Crystal	Symmetry	Method	Bulk modulus [GPa]
Ag4ZrSe4	I-42m	r2SCAN+rVV10	49